Q: What does transition-state theory on HSE06-D3(BJ)//r²SCAN+rVV10 with a CCSD(T) cluster correction give for the reaction PH3(g) → PH2* + H* (dissociative adsorption) at two bonded surface atoms (bare Ge and bare Ge) on otherwise H-covered Si(110) (1.25 nm² cell) (remark: r2SCAN+rVV10 missed its lab check on barriers)?
A: The log10 of the gas-surface reaction rate in s⁻¹ per free site at a reactant gas pressure of 1 Torr and 400 °C is 1.5, the log10 of the gas-surface reaction rate in s⁻¹ per free site at a reactant gas pressure of 1 Torr and 600 °C is 1.7, the log10 of the gas-surface reaction rate in s⁻¹ per free site at a reactant gas pressure of 1 Torr and 800 °C is 1.8, the log10 of the gas-surface reaction rate in s⁻¹ per free site at a reactant gas pressure of 1 Torr and 1000 °C is 2.0, the log10(k/s⁻¹) from the adsorbed state at 400 °C is 5.7 and the log10(k/s⁻¹) from the adsorbed state at 600 °C is 7.3.

Task: estimate the transition-state theory on r²SCAN+rVV10 result for the etch step (*Si)2Si(OH)2 + HF(g) → (*Si)SiF(OH)2 + *SiH (HF breaking the Si-Si back bond; once the site has reacted with 1 H2O) on Si(111) with one H on each top Si atom (1.15 nm² cell) (remark: this method missed its lab check on barriers).
Answer: log10 of the rate of passing over the activation barrier in s⁻¹ per available site, gas reactant at 1 Torr, 25 °C -13.1, log10 of the rate of passing over the activation barrier in s⁻¹ per available site, gas reactant at 1 Torr, 250 °C -6.5, log10 of the rate of passing over the activation barrier in s⁻¹ per available site, gas reactant at 1 Torr, 600 °C -2.8, log10(k/s⁻¹) from the adsorbed state at 25 °C -11.1, log10(k/s⁻¹) from the adsorbed state at 250 °C -1.0 and log10(k/s⁻¹) from the adsorbed state at 600 °C 4.4

Task: estimate the transition-state theory on HSE06-D3(BJ)//r²SCAN+rVV10 result for the etch step (*O)3Si(OH) + HCl(g) → (*O)2SiCl(OH) + *OH (HCl breaking the Si-O back bond) on α-cristobalite SiO2(101) with 4.9 single Si-OH groups per nm² (1.63 nm² cell) (remark: r2SCAN+rVV10 missed its lab check on barriers).
Answer: log10 of the rate of passing over the activation barrier in s⁻¹ per available site, gas reactant at 1 Torr, 25 °C -15.6, log10 of the rate of passing over the activation barrier in s⁻¹ per available site, gas reactant at 1 Torr, 250 °C -8.2, log10 of the rate of passing over the activation barrier in s⁻¹ per available site, gas reactant at 1 Torr, 600 °C -4.1, log10(k/s⁻¹) from the adsorbed state at 25 °C -12.3, log10(k/s⁻¹) from the adsorbed state at 250 °C -1.9 and log10(k/s⁻¹) from the adsorbed state at 600 °C 3.6

Task: estimate the transition-state theory on ωB97M-V//r²SCAN+rVV10 result for the reaction O-H* + GaMe3 → O-GaMe2* + CH4 (first ligand exchange) on Ge(100)-(2×1), with one OH and one H on each dimer, and every OH on the same side of the row (1.28 nm² cell) (remark: r2SCAN+rVV10 missed its lab check on barriers).
Answer: log10 of the gas-surface reaction rate in s⁻¹ per free site at a reactant gas pressure of 1 Torr and 200 °C -1.2, log10 of the gas-surface reaction rate in s⁻¹ per free site at a reactant gas pressure of 1 Torr and 300 °C -1.0, log10 of the gas-surface reaction rate in s⁻¹ per free site at a reactant gas pressure of 1 Torr and 400 °C -0.9, log10(k/s⁻¹) from the adsorbed state at 100 °C -2.2, log10(k/s⁻¹) from the adsorbed state at 200 °C 1.0 and log10(k/s⁻¹) from the adsorbed state at 300 °C 3.1

Task: estimate the transition-state theory on r²SCAN+rVV10 result for the etch step (*N)3SiF + HF(g) → (*N)2SiF2 + *NH (HF breaking the Si-N back bond) on amorphous Si3N4 surface with 4.3 F/nm² and 4.3 NH/nm² (at the Si that starts bonded to F at 1.58, N at 1.73, N at 1.77 and N at 1.80 Å, whose 1.80 Å bond breaks, 1.16 nm² cell) (remark: this method missed its lab check on barriers; its edge-sharing tetrahedra may be unusually reactive; one patch of a glass that a learned potential made; one site of one small amorphous model; the surface is metastable, as it has a lower form).
Answer: log₁₀[r(1 Torr, 25 °C)/s⁻¹] for reaction from the gas phase (r per free site) -5.2, log₁₀[r(1 Torr, 250 °C)/s⁻¹] for reaction from the gas phase (r per free site) -2.0, log₁₀[r(1 Torr, 600 °C)/s⁻¹] for reaction from the gas phase (r per free site) -0.2, log10(k/s⁻¹) for barrier crossing from the adsorbed state at 25 °C -3.4, log10(k/s⁻¹) for barrier crossing from the adsorbed state at 250 °C 3.1 and log10(k/s⁻¹) for barrier crossing from the adsorbed state at 600 °C 6.6

Q: What does transition-state theory on r²SCAN+rVV10 give for the reaction N2(g) → N2* (addition to dangling bonds; one N atom bonds to each site) at two neighbouring top atoms (bare C and bare C) on otherwise hydrogen-covered 4H-SiC(000-1) (0.98 nm² cell) (remark: this method missed its lab check on barriers; a spin crossing wasn't calculated; its electronic state is in doubt)?
A: The log10 of the gas-surface reaction rate in s⁻¹ per free site at a reactant gas pressure of 1 Torr and 1100 °C is 1.3, the log10 of the gas-surface reaction rate in s⁻¹ per free site at a reactant gas pressure of 1 Torr and 1350 °C is 1.7 and the log10 of the gas-surface reaction rate in s⁻¹ per free site at a reactant gas pressure of 1 Torr and 1600 °C is 2.0.

Q: What does transition-state theory on RPBE//r²SCAN+rVV10 give for the reaction SiH4(g) → SiH3* + H* (dissociative adsorption) at the two atoms of one dimer (bare Ge and bare Ge) on clean, fully strained Si0.75Ge0.25(001)-2×1, lattice-matched in plane to Si (strain −1.0%) (2.36 nm² cell) (remark: r2SCAN+rVV10 missed its lab check on barriers; one random arrangement of the alloy)?
A: The log10 of the gas-surface reaction rate in s⁻¹ per free site at a reactant gas pressure of 1 Torr and 400 °C is -2.7, the log10 of the gas-surface reaction rate in s⁻¹ per free site at a reactant gas pressure of 1 Torr and 600 °C is -1.3, the log10 of the gas-surface reaction rate in s⁻¹ per free site at a reactant gas pressure of 1 Torr and 800 °C is -0.3 and the log10 of the gas-surface reaction rate in s⁻¹ per free site at a reactant gas pressure of 1 Torr and 1000 °C is 0.3.

Task: estimate the transition-state theory on rev-vdW-DF2//r²SCAN+rVV10 result for the reaction O-H* + GaMe3 → O-GaMe2* + CH4 (first ligand exchange) on hydroxylated monoclinic ZrO2(-111) surface with a bridging OH density of 4.5 nm⁻² (1.33 nm² cell) (remark: r2SCAN+rVV10 missed its lab check on barriers).
Answer: log10 of the gas-surface reaction rate in s⁻¹ per free site at a reactant gas pressure of 1 Torr and 100 °C 0.8, log10 of the gas-surface reaction rate in s⁻¹ per free site at a reactant gas pressure of 1 Torr and 200 °C 0.3, log10 of the gas-surface reaction rate in s⁻¹ per free site at a reactant gas pressure of 1 Torr and 300 °C 0.1, log10 of the gas-surface reaction rate in s⁻¹ per free site at a reactant gas pressure of 1 Torr and 400 °C -0.1, log10(k/s⁻¹) from the adsorbed state at 100 °C 1.4 and log10(k/s⁻¹) from the adsorbed state at 200 °C 3.7